Simulation summary

With r2SCAN meta-GGA, we obtain for Ti4CrAu3 (P4/mmm) a largest spin moment within a sphere of 1.63 μB. With r2SCAN meta-GGA, we obtain for Y7Zn3 (Amm2) a largest spin moment within a sphere of 0.21 μB. Calculations on χ-Co3W with r2SCAN meta-GGA yield a largest spin moment within a sphere of 1.13 μB. With r2SCAN meta-GGA, we obtain for Co3Si2Zr (No. 12) a largest spin moment within a sphere of 0.99 μB. Calculations on CuCrTiSe4 (Imma) with r2SCAN meta-GGA yield a largest spin moment within a sphere of 2.90 μB and a best other order less best altermagnet of -34 meV per magnetic atom. With r2SCAN+rVV10, we obtain for Li2PaRb2S4 (No. 12) a largest spin moment within a sphere of 0.93 μB. Calculations on CrTa2O5N (Cmmm) with r2SCAN+U yield a largest spin moment within a sphere of 2.45 μB. With r2SCAN meta-GGA, we obtain for Ge4Pt3VY2 (No. 115) a largest spin moment within a sphere of 2.02 μB. Calculations on Co2CuY2 (No. 15) with r2SCAN meta-GGA yield a largest spin moment within a sphere of 1.40 μB, a mean spin splitting in the top 1 eV of filled states of 0.094 eV, a mean spin splitting in the bottom 1 eV of empty states of 0.096 eV, a largest spin polarisation of a current of 10 % and a best other order less best altermagnet of 6.3 meV per magnetic atom. Calculations on FeO7P2Rb (No. 14) with r2SCAN+U yield a largest spin moment within a sphere of 4.07 μB, a mean spin splitting in the top 1 eV of filled states of 0.016 eV, a mean spin splitting in the bottom 1 eV of empty states of 0.00 eV and a best other order less best altermagnet of 0.0 meV per magnetic atom. With r2SCAN meta-GGA, we obtain for CuTi12Zn3 (No. 123) a largest spin moment within a sphere of 0.60 μB. With r2SCAN meta-GGA, we obtain for FeCuGe4 (I4/mcm) a largest spin moment within a sphere of 1.32 μB.